At the vdW-DF3-opt2 level, calcium monohydride (CaH) (space group P4/nmm) shows a magnetic moment of 0.00 μB/atom.
At the r²SCAN level, NaInO2 (space group Fd-3m) shows a magnetic moment of 0.00 μB/atom.
According to GGA-PBEsol, ZnB2N2 (space group P-3m1) has a magnetic moment of 0.00 μB/atom.
At the r2SCAN+D4 level, ZrPO3N (space group Ima2) shows a magnetic moment of 0.00 μB/atom.
According to r2SCAN+rVV10, RbPd2Se3 (space group P-3m1) has a magnetic moment of 0.00 μB/atom.
At the r2SCAN+rVV10 level, LiAuI2 (space group F222) shows a magnetic moment of 0.00 μB/atom.
At the r²SCAN level, anhydrous sodium alum (NaAl(SO4)2) (space group C2/m) shows a magnetic moment of 0.00 μB/atom.
According to HSE06+D3, BiInTe3 (space group R3m) has a magnetic moment of 0.00 μB/atom.
According to GGA-PBE, ThPd2 (space group I4/mmm) has a magnetic moment of 0.00 μB/atom.
According to r2SCAN+rVV10, TiGa2 (space group I41/amd) has a magnetic moment of 0.00 μB/atom.
According to r2SCAN+rVV10, La2ScSi2 (space group P4/mbm) has a magnetic moment of 0.08 μB/atom.
At the LDA level, NaHfSe2 (space group P-3m1) shows a magnetic moment of 0.00 μB/atom.
At the GGA-PBE level, Ba2ScSbO6 (space group Fm-3m) shows a magnetic moment of 0.00 μB/atom.
At the r²SCAN level, Ta5AlC4 (space group R-3m) shows a magnetic moment of 0.00 μB/atom.
At the r2SCAN+rVV10 level, TlTaOI4 (space group C2) shows a magnetic moment of 0.00 μB/atom.
At the r²SCAN level, Na2AgBi (space group R3m) shows a magnetic moment of 0.00 μB/atom.
According to r²SCAN, LuIn2Al (space group P4/mmm) has a magnetic moment of 0.00 μB/atom.
At the r²SCAN level, NaZnP (space group F-43m) shows a magnetic moment of 0.00 μB/atom.
According to r²SCAN, ScPtAs (space group F-43m) has a magnetic moment of 0.00 μB/atom.
At the HSE level, Ba2ZnF6 (space group Fm-3m) shows a magnetic moment of 0.00 μB/atom.
At the r²SCAN level, KNi3GaS2 (space group R-3m) shows a magnetic moment of 0.00 μB/atom.
According to r²SCAN, Al2SnS4 (space group I422) has a magnetic moment of 0.00 μB/atom.
According to r2SCAN+rVV10, Al2WO6 (space group R3) has a magnetic moment of 0.00 μB/atom.
According to r²SCAN, ScIrTe6 (space group R-3) has a magnetic moment of 0.00 μB/atom.
According to r²SCAN, ThTiO4 (space group P21/c) has a magnetic moment of 0.00 μB/atom.
At the r2SCAN+rVV10 level, Cs2AgGaCl6 (space group Fm-3m) shows a magnetic moment of 0.00 μB/atom.
At the r²SCAN level, Li2CoAl3 (space group P-3m1) shows a magnetic moment of 0.00 μB/atom.
According to r²SCAN, YbGa2 (space group P6/mmm) has a magnetic moment of 0.00 μB/atom.
According to r²SCAN, Li6CuSi2 (space group P3m1) has a magnetic moment of 0.00 μB/atom.
According to r2SCAN+rVV10, caesium tin chloride (CsSnCl3) (space group Cmc21) has a magnetic moment of 0.00 μB/atom.
According to r²SCAN, KNaCa2(BO3)2 (space group P-6) has a magnetic moment of 0.00 μB/atom.
According to r2SCAN+rVV10, PbSbO2Cl (space group Cmcm) has a magnetic moment of 0.00 μB/atom.